Computed values

tetragonal indium aluminum phosphide InAlP2 (space group P-4m2, #115), substitutional Cr on the Al site; r2SCAN with HSE06 band edges (remark: less sure for a partly filled d or f shell; this method missed its lab check); (1+/0) defect level above the top of the valence band: 0.49 eV; (1+/0) defect level below the bottom of the conduction band: 1.78 eV; (0/1-) defect level above the top of the valence band: 1.17 eV; (0/1-) defect level below the bottom of the conduction band: 1.09 eV
fluorinated monoclinic HfO2(-111), with 18.3 F per nm², after adding 3.1 HF per nm², one impact of a neutral 25 eV Ar atom, 0° incidence (along the normal), aimed 0.1 Å from the top Hf atom, passing an F 1.7 Å above the top at 0.82 Å and an Hf at the top at 0.10 Å, slab temperature 0 K, at the time the force on the projectile peaks; PBEsol on r2SCAN geometries (remark: not checked against measurements; one trajectory, not a mean); potential energy with respect to the substrate at rest and the projectile at infinite separation: 6.60 eV
a-Ga-Zn-O (cation ratio Ga:Zn = 1:1), Zn atom (bonded to 4 O; 3.84 Å from the defect) at an O vacancy (charge +2; the missing O was bonded to 3 Ga; nearest metals Ga at 1.8 Å, Ga at 1.8 Å, Ga at 2.3 Å, Zn at 3.3 Å and Zn at 3.4 Å); r²SCAN (remark: such values missed their lab check; a learned potential made the glass; includes a lasting rearrangement of the glass); nuclear quadrupole coupling constant C_Q of ⁶⁷Zn: 29.8 MHz; quadrupole asymmetry parameter η: 0.86
orthorhombic titanium disilicide (space group Cmcm, #63), substitutional Os on the Si site, lowest-energy inequivalent site; r²SCAN; Os Bader charge: -1.39 e; local magnetic moment on Os: 0 μB; Ω_rel: 3.8 Å³; shortest osmium-silicon distance: 2.48 Å; shortest osmium-titanium distance: 2.58 Å